Task: estimate the PET-OMAD-S (machine-learned potential) result for ordered Zn₀.₂₅Cd₀.₇₅Te (Pm-3m) (remark: doubtful: the cell and its end members may not have kept one structure).
Answer: energy of mixing from CdTe and ZnTe in the Fm-3m structure 20.47 meV/atom